| crystal | space group | case | theory | remark | result | experiment |
|---|---|---|---|---|---|---|
| K2CdSiTe4 | Fmm2 | - | PET-MAD-S 1.6 (machine-learned potential) | - | ΔHf -0.75 eV per atom | - |
| tetragonal SnMg₂SiN₄ | I-4 | - | DFT-PBEsol | - | Debye temperature from elastic constants 610.2 K | - |
| cubic Ag₂Li | Fd-3m | - | SevenNet-0 (machine-learned potential) | - | ΔHf -0.08 eV per atom | - |
| Cr4CoGaS8 | F-43m | - | PBEsol+DMFT | - | maximum long-time d-shell magnetic moment in the paramagnetic phase 2.972 μB; max. d-shell μ_inst 3.229 μB | - |
| hexagonal GaAlTa₆P | P-6 | - | MACE-MPA-0 (machine-learned potential) | - | mean atomic volume 16.3 Å³/atom | - |
| Ti3Pb | I4/mmm | - | DFT-r2SCAN | - | mean atomic volume 18.5 Å³/atom | - |
| monoclinic manganese(II) oxide (MnO) | Cm | - | DFT-HSE06 | - | calculated E_gap 1.92 eV | MnO (Fm-3m): band gap = 3.6 eV (298 K) |
| In2Al5Sb6As | R3m | - | r²SCAN-L | - | calculated E_gap 0.18 eV | - |
| HfSn2Te6 | C2/m | -1% uniaxial strain along [001] | r²SCAN+D3(BJ) | doubtful | N(E) within ~0.2 eV of EF 0.427 states/eV per atom | - |
| rhombohedral cesium hexafluoroosmate(V) (CsOsF₆) | R-3m | uniaxially strained by +0.5% along [1-100] | DFT-r2SCAN | - | maximum site-projected spin moment 2.286 μB; E_strain -0.046 meV atom⁻¹; uniaxial tensile stress (negative in compression) 0.137 GPa | - |
| B20 RuGe | P2₁3 | - | MS1 | - | ΔHf -0.37 eV per atom | - |
| orthorhombic IrMnTi | Imma | - | DFT-PBEsol | - | mean atomic volume 14.0 Å³/atom | - |
| tetragonal Rh₅Cr | P4/mmm | - | r²SCAN+rVV10 | - | calculated E_gap 0.00 eV | - |
| CaYAg2Ga4 | Amm2 | -3% uniaxial strain along [100] | DFT-PBEsol | - | mean atomic volume 18.8 Å³/atom | - |
| tetragonal CdPb₄S₃Se₂ | I4/mmm | - | MACE-MPA-0 (machine-learned potential) | - | mean atomic volume 27.7 Å³/atom | - |
| high-pressure clinoenstatite (magnesium metasilicate) | C2/c | (100)-plane biaxial strain: -1% | DFT-PBEsol | doubtful | directional harmonic mean hole mass ⟨1/mh*⟩⁻¹ 2.445 m_e | - |